Computed values

Compound, Symmetry, Case, Theory, Remark, Result, measured
tetragonal CuCd2AlSe4, I-4, -, DFT (PBEsol), -, elastic stiffness constant C44 29.41 GPa; maximum phonon frequency at Γ (simulation cell) 351.7 1/cm; Hill-averaged Poisson ratio 0.347; polycrystalline longitudinal sound velocity 4.092 km/s; polycrystalline shear wave velocity 1.979 km/s; θD from the mean sound velocity 228.0 K, -
monoclinic Sc2NO, C2/c, "(001)-oriented surface, 8.9 Å slab", WC, doubtful: it includes the strain energy of another functional's geometry, specific surface energy 1.46 J/m², -
tetragonal Hf2PdGe2, P4/mbm, "(100)-oriented surface, 6.5 Å slab", DFT (PBEsol), -, mean density of states in a window of roughly ±0.2 eV centred on EF 0.435 states/eV per atom, -
monoclinic BiSbSSeTe, Pm, -, r2SCAN-L, doubtful: it includes the strain energy of another functional's geometry, "E_mix (ref. Sb2SSeTe and Bi2SSeTe, both P21/m) 4.124 meV atom⁻¹", -
In3GaSe4, P-1, "Si substituting for In (site 3 of 3), 1 in 12", rVV10, doubtful, substitution energy E_sub 1.34 eV, -
CoBr2, P-3m1, "sheet, 2 layers", LDA+U, -, ionization potential 6.73 eV, -
tetragonal ordered SrCu2As0.5Sb1.5, P-4m2, "neutral copper vacancy (site 3 of 3), 30 atoms per supercell", HSE06 hybrid DFT, -, mean density of states in a window of roughly ±0.4 eV centred on EF 0.285 states/eV per atom, -
monoclinic TeSe3O8, Pm, -, evGW@r2SCAN, -, calculated band gap Eg 5.74 eV, -
monoclinic Si6CSn5, C2, -, SevenNet-0 (machine-learned potential), -, formation energy 0.30 eV per atom, -
monoclinic Na3Mn2SbO6, C2/m, "neutral manganese vacancy, 48 atoms per supercell", PBEsol+DMFT, -, largest long-lived d-shell local moment in the paramagnetic state 4.855 μ_B; largest instantaneous d-shell magnetic moment 4.869 μ_B, -
K2PbGe2Se4, C2/m, -, HSE06 hybrid DFT, -, calculated band gap Eg 1.23 eV, -
NpCo2, Fd-3m, -, r2SCAN meta-GGA, doubtful, mean density of states in a window of roughly ±0.4 eV centred on EF 1.617 states/eV per atom; spin polarization ratio near the Fermi energy 60.70 %; maximum spin magnetic moment on a single atom 3.573 μ_B, "ordered moment 0.5 μB (cubic Laves phase (MgCu2 type), for Np, neutron diffraction or Mössbauer)"
Cd4OF6, P42/nmc, "neutral Cd vacancy, 44-atom cell", RS-DDH, -, calculated highest occupied to lowest unoccupied eigenvalue gap 0.604 eV; total magnetic moment per cell 2 μ_B; maximum spin magnetic moment on a single atom 0.912 μ_B, -
CaIr4Zn8, I4/mmm, "Au substituting for Ir, 25% Au", DFT (PBEsol), -, mean density of states in a window of roughly ±0.4 eV centred on EF 0.390 states/eV per atom, -
zirconium trisulfide, -, "chlorine substituting for sulfur (3-fold site) in a sheet, doped with 16.7% chlorine", HSE06 hybrid DFT, -, calculated highest occupied to lowest unoccupied eigenvalue gap 0.000 eV, -
cubic Ti3Sn, Pm-3m, "scandium substituting for titanium, doped with 8.33% scandium", r2SCAN+D3(BJ)-ATM, -, mean density of states in a window of roughly ±0.4 eV centred on EF 1.317 states/eV per atom, -
monoclinic ordered GaP0.5Sb0.5, Cm, "(010)-oriented surface, 6.1 Å slab", r2SCAN meta-GGA, -, EA 4.78 eV, -
rhombohedral ordered K0.5Na0.5SnCl3, R3, "neutral potassium-on-tin antisite defect (6-fold site), 30 atoms per supercell, pure elements as reference", DFT-LDA, doubtful: it includes the strain energy of another functional's geometry, energy of formation -1.68 eV, -
tetragonal AuAg4, I4/m, "(110)-oriented surface, 4.5 Å slab", HSE06 hybrid DFT, doubtful, work function Φ 4.11 eV, -
rhombohedral Cd2In2O5, R3m, -, HSE06 hybrid DFT, -, volume per atom 14.6 A^3/atom, -
rhombohedral Zr3TaC2N2, R-3m, "neutral nitrogen vacancy, 32 atoms per supercell", r2SCAN meta-GGA, -, mean density of states in a window of roughly ±0.4 eV centred on EF 0.283 states/eV per atom, -
hexagonal Ba2Cu6P3, P-62m, "calcium substituting for barium, 1/6 substitution", HSE06 hybrid DFT, -, mean density of states in a window of roughly ±0.4 eV centred on EF 0.131 states/eV per atom, -
rhombohedral BaPdAg2Ga4, R-3m, "(10-10)-oriented surface, 3.8 Å slab", r2SCAN meta-GGA, doubtful, mean density of states in a window of roughly ±0.2 eV centred on EF 0.455 states/eV per atom, -
Y6AsSb5, C2/m, "neutral Y-on-Sb antisite (site 2 of 3), 36-atom cell, from the pure elements", DFT (PBEsol), -, energy of formation 4.11 eV, -